Simulation summary

When BeCd3S3Se (P3m1) (at 1 GPa) is calculated with r²SCAN+D4 (remark: without LO-TO splitting), the highest phonon wavenumber at q = 0 (without LO–TO splitting) is 551 cm^-1.